Na2PtSe2 (sodium platinum selenide) (Cmc21), Se vacancy (V_Se), 4a site at (0, 0.05, 0.26) / r2SCAN with HSE06 band edges (remark: further charges may be stable) / free-to-bound emission linewidth at room temperature (hole capture in charge state -1): 0.33 eV
Ca3Al3NbSi2O14 (P321), Ti incorporated on the Al sublattice (Ti_Al) / r2SCAN with HSE06 band edges / free-to-bound emission linewidth at room temperature (hole capture in charge state 0): 0.72 eV
Si2SeS3 (Cm), N incorporated on the S sublattice (N_S), 2a site at (0.62, 0, 0.32) / r2SCAN+rVV10 with HSE06 band edges (remark: further charges may be stable) / PL band width W(300 K) for electron capture by the 0 state: 0.53 eV
Ba2WO5 (barium tungsten oxide) (Pnma), O vacancy (V_O), 4a site at (0, 0, 0) / DD-RSH-CAM (remark: further charges may be stable) / free-to-bound emission linewidth at room temperature (hole capture in charge state +1): 0.78 eV